{"compound": "GaAlBr4", "space_group": "Pnna", "method": "r²SCAN+rVV10", "electron effective mass for density of states calculations [m₀]": 2.0, "effective density of states for electrons at T = 300 K [per cm³]": 6.9e+19, "energy of the next conduction band above the lowest one [eV]": 0.00, "hole mass [m₀]": 3.5, "density-of-states mass md* for holes [m₀]": 6.3, "effective valence band density of states (300 K) [per cm³]": 4e+20}
{"compound": "Ca3EuBr8", "space_group": "R-3m, No. 166", "method": "r²SCAN+rVV10", "volume per atom [A^3/atom]": 32.9}